Simulation summary

formula, symmetry, case, theory, remark, result
zinc-blende SiGe, F-43m, "interstitial F, an ordered alloy, in the lowest form on its migration path", PBEsol, not checked against measurements, "charge-state -1 relaxation volume, Fermi level pinned to the valence band edge 5.5 Å^3; relaxation volume ΔV_rel of the -1 charge state, Fermi energy at the conduction band edge 8.6 Å^3"
O vacancy holding one H in amorphous Ga-Zn oxide (Ga:Zn = 1:2), -, "charge -1, with H bonded to Ga at 1.58 Å, Zn at 1.89 Å, and 2.60 Å from the nearest O", r²SCAN, a learned potential made the glass; this method's wavenumbers just missed their lab check, harmonic ν_max of H 1848 1/cm; net atomic charge of H from Bader analysis -0.46 e
dissociation of adsorbed CH3C(C)OH into adsorbed CH3C(C)O and H on Ru(0001), -, -, rev-vdW-DF2, this method missed its lab check, activation barrier relative to the adsorbed reactant 0.60 eV
wet-etch step in which aqueous F⁻ breaks the Si-Br bond of Si(SiH3)3-Br (a model cluster for silicon previously etched with a halogen), -, "3 further explicit waters, etchant at 1 mol/L, associative path", ωB97M-V/SMD//B3LYP-D4, this method missed its lab check, relative electronic energy of the pre-reactive complex (separated reactants set to zero) -22.5 kJ/mol; adduct-intermediate electronic energy measured from the reactants at infinite separation -111.9 kJ/mol; electronic energy of the product complex relative to the isolated reactants -114.3 kJ/mol
"methylated amorphous SiO2 (a model of SiOCH), with 2.8 Si-CH3 and 1.4 OH per nm²", -, "full inhibitor layer of isopropanol (bound by iPrOH + OH* → C3H7O* + H2O), 1.45 nm² cell, 0.7 molecules per nm²", r²SCAN+rVV10, another form might fill its gaps; one patch of a glass that a learned potential made; the slab may have a lower form; this layer may not form, covered area fraction (van der Waals spheres) 0.17; largest pinhole diameter 10.9 angstrom; average elevation of the molecules' outermost atoms above the surface 2.1 angstrom
wurtzite AlN with B on 4.17% of the cation sites and Lu on 4.17% of the cation sites, -, "stress-free, one quasi-random Al44B2Lu2N48 cell", HSE06, the same calculation in r2SCAN+rVV10 missed its lab check, high-frequency dielectric constant perpendicular to the c axis 4.27; high-frequency relative permittivity ε_∞ along c 4.43
amorphous In-Ga-Zn oxide (In:Ga:Zn = 2:1:2), -, "O atom (bonded to 2 In and 1 Zn; 3.01 Å from the defect) at an O vacancy holding one H (charge +1; as H on metal; the missing O was bonded to 3 In and 1 Zn; nearest metals Zn at 1.8 Å, In at 2.2 Å, In at 2.4 Å, In at 2.6 Å and In at 3.2 Å)", r²SCAN, "not checked against measurements; a learned potential made the glass; without the cell's charged background, about 0.2 eV higher per unit of positive charge; with the core hole its sign may differ", initial-state chemical shift of the O 1s binding energy from its mean in the defect-free film -0.33 eV; initial-state O 1s core-level binding energy shift relative to the same atom in the defect-free structure 0.21 eV
reaction Rh(acac)(CO)2* + O* → Rh(CH3C(O)CHC(CH2)O)(CO)2* + OH* on Rh(111) precovered with 5.1 O per nm², -, "1.57 nm² cell, acac: acetylacetonate", harmonic transition-state theory on rev-vdW-DF2, "this method missed its lab check on clean surfaces' barriers; may be too fast, as any rise to the separated fragments isn't counted", log10 of the forward reaction rate per site in s⁻¹ at unit coverages and 200 °C 2.9; log10 of the forward reaction rate per site in s⁻¹ at unit coverages and 300 °C 4.5; log10 of the forward reaction rate per site in s⁻¹ at unit coverages and 400 °C 5.7
NiSi, Pnma, "dissolved Ag, rich limits set by the pure elements or spontaneous vacancies, ignoring other compounds", PBEsol on r²SCAN geometries, the same calculation in r2SCAN missed its lab check; this route is in doubt, "equilibrium activation energy for diffusion by the Ni vacancy mechanism, relative to its most stable site (Ni-rich limit) 6.09 eV; equilibrium E_a for Si-vacancy-assisted diffusion from the ground-state site, Ni-rich 2.27 eV; equilibrium E_a for Ni-vacancy-assisted diffusion from the ground-state site, Si-rich 3.28 eV; equilibrium activation energy for diffusion by the Si vacancy mechanism, relative to its most stable site (Si-rich limit) 4.18 eV"
Mo_5 cluster on the clean GaN(10-10) surface, -, "lowest form found, unreacted with the surface", r²SCAN+rVV10, this method missed its lab check; rests on an intact structure that is metastable against reacting with the surface, "E_detach (one atom to an isolated adatom) 1.97 eV; E_3 + E_2 − E_N (adsorbed clusters, N the total number of atoms) 1.90 eV"
gas-phase ion-pair formation e⁻ + Ta(NEtMe)2 → Ta(NEtMe)⁻ + NEtMe⁺ (rearranged) + e⁻, -, -, B2GP-PLYP-D3(BJ)//ωB97X-D3(BJ), not checked against measurements, thermochemical onset at 0 K 9.20 eV
gaseous Ta(NtBu)(NH2), -, name: amido(tert-butylimido)tantalum, r²SCAN-D4//ωB97X-D3(BJ), -, singlet–triplet electronic energy gap (E_T − E_S) 0.23 eV
rutile modification of TiO2, -, "(100) film at 0% biaxial strain, space group I212121, the ideal rutile cell's axes", PBEsol, not checked against measurements; its symmetry isn't settled, cell length a 4.593 angstrom; lattice parameter b 4.593 angstrom; cell length c 2.939 angstrom; V/Z 31.00 Å^3
isolated neutral Be–Sr diatomic system, -, "lowest electronic state found, the interaction energy over the bare nuclei's repulsion", scalar-relativistic r²SCAN, not checked against measurements, interatomic screening function at 2.4 Å separation 0.000558; interatomic screening function at 2.6 Å separation 0.000160; interatomic screening function at 2.8 Å separation 4.76e-06; interatomic screening function at 3 Å separation -0.000280
"thermal ALD of IrAl on Al/Ir-terminated IrAl(110) from Ir(EtCp)(cod), then AlCl3, then H2", -, "doses: 10 Pa for 2 s then 100 Pa for 10 s then 100 Pa for 10 s, with 5 s purges, cod: 1,5-cyclooctadiene", a mean-field microkinetic model on RPBE//rev-vdW-DF2 (worse than guessing on published processes), "this model missed its lab check; the model has no sink for the precursor's carbon, so any that stays limits growth; no growth of IrAl; that may be false, as this functional puts deposition too far uphill", net Al loading per cycle at T = 400 °C 0.00 atoms/nm²; net Ir loading per cycle at T = 400 °C 0.00 atoms/nm²
monoclinic ZrO2 (P21/c) with compensating vacancies on 1.56% of the O sites and 6.25 cat.% Y successively filling adjacent cation planes perpendicular to the b axis of the polar phase, -, "stress-free, Zr30Y2O63 cell", r²SCAN+rVV10, not checked against measurements, energy above the polar orthorhombic phase (Pca2_1) -27.5 meV per formula unit
"layered hexagonal ZnO doped with 33.3 cat% Mg, held flat", -, "clamped to the wurtzite phase's (0001) plane at -3% biaxial strain, one quasi-random Zn32Mg16O48 cell", HSE06 on r²SCAN+rVV10 geometries, not checked against measurements, ΔE relative to the wurtzite film 361.0 meV per formula unit
isolated neutral O–Zr diatomic system, -, lowest electronic state found, scalar-relativistic r²SCAN, -, E_HOMO at R = 0.45 Å -3.17 eV; E_HOMO at R = 0.5 Å -3.00 eV; E_HOMO at R = 0.6 Å -3.36 eV; E_HOMO at R = 0.7 Å -3.12 eV; E_HOMO at R = 0.8 Å -1.90 eV; E_HOMO at R = 0.9 Å -2.76 eV
alpha-alumina, R-3c, "arsenic substituting for aluminum, in its lowest form at each charge", DD-r²SCAN, not checked against measurements, "lowest principal value of the defect elastic dipole, q = +2, Fermi energy at the valence-band maximum (expansion positive) -2.2 eV; intermediate principal value of the force dipole tensor (elastic dipole, positive for dilation of the crystal) in the +2 charge state, E_F at the valence band top -2.2 eV; highest principal component of the elastic dipole tensor, P_max (charge state +2, Fermi level at the valence band maximum, positive for expansion of the host) 14.5 eV"
Pca2₁ Hf0.5Zr0.5O2 with 6.25% Ti on the cation sites, -, "(111) film at 0% biaxial strain, one quasi-random Hf15Zr15Ti2O64 cell, uniform polarization reversal through the tetragonal structure", r²SCAN+rVV10, not checked against measurements, "polarization reversal barrier 57.3 meV per formula unit; energy of the switched state relative to the initial state, with the dopant sites unchanged 2.4 meV per formula unit; c-axis spontaneous polarization, half the polarization change on switching 53.5 μC/cm²; out-of-plane component of the spontaneous polarization (P_s) 31.2 μC/cm²"
a-InGaZnO (In:Ga:Zn = 1:1:2), -, "O atom (bonded to 1 In and 3 Zn; 2.99 Å from the defect) at an O vacancy (charge +2; the missing O was bonded to 1 In and 3 Zn; nearest metals Zn at 2.0 Å, Zn at 2.0 Å, Zn at 2.3 Å, In at 2.4 Å and In at 3.3 Å)", r²SCAN, "such values missed their lab check; a learned potential made the glass; includes a lasting rearrangement of the glass; the sign means little, as η is near 1", C_Q(¹⁷O) -2.28 MHz; quadrupole asymmetry parameter η 0.97
polar orthorhombic (Pca21) Hf0.5Zr0.5O2 with Zn on 3.12% of the cation sites and compensating vacancies on 1.56% of the O sites, -, "stress-free, one quasi-random Zr16Hf15ZnO63 cell", HSE06 on r²SCAN+rVV10 geometries, not checked against measurements, computed band gap (counting any defect levels) 5.14 eV
gas-phase reaction Si(NHMe)4 → Si(NHMe)3 + NHMe, -, -, a collision-limit estimate on ωB97M(2)//PBE0-D3(BJ), not checked against measurements, upper bound on log10(k∞/s⁻¹) at 200 °C -28.9; upper bound on log10(k∞/s⁻¹) at 300 °C -20.3; upper bound on log10(k∞/s⁻¹) at 400 °C -14.2
lead-doped tetragonal ZrO2 (space group P42/nmc) with Pb on 9.38% of its cation sites and compensating vacancies on 4.69% of its O sites, -, "stress-free, one quasi-random Zr29Pb3O61 cell", r²SCAN+rVV10, "this method missed its lab check; the tetragonal cell is distorted, and is tetragonal only on average", "average low-frequency dielectric constant at constant strain 31.1; minimum principal value of the static relative permittivity tensor at fixed strain 26.1; median principal value of the static relative permittivity tensor, constant strain 31.4; largest eigenvalue of the static dielectric tensor at fixed strain 35.9"